Computed values

Calculations on an O atom (neighbours Ga at 1.86 Å (which has 4 O), Zn at 1.95 Å (4 O), Zn at 2.06 Å (4 O), Ga at 2.20 Å (4 O); 2.41 Å from the defect) at interstitial H (charge -1; as H on metal; nearest metals Ga at 1.6 Å, Zn at 2.3 Å, Zn at 2.5 Å, In at 3.1 Å and Ga at 3.1 Å) in melt-quenched amorphous InGaZnO₄ (quench rate 270 K/ps) with HSE06 ΔSCF on r2SCAN geometries (remark: not checked against measurements; a learned potential made the glass; usually not the lowest form at this charge; without the cell's charged background, about 0.2 eV higher per unit of positive charge) yield an O 1s core-level shift (CLS) from the mean O binding energy in the pristine film of -0.06 eV.